According to PBE0-D3(BJ) on r²SCAN+rVV10 geometries, one He atom in InGaZnO₄ (amorphous) (min.-energy site, 1 cell, d(center–nearest atom) = 1.87 Å in pristine glass, min. contact d(He···O) = 2.38 Å) (remark: not checked against measurements; a learned potential made the glass; bonds of the glass change) has an E_sol (vs. free gas, < 0 if bound) of 0.44 eV.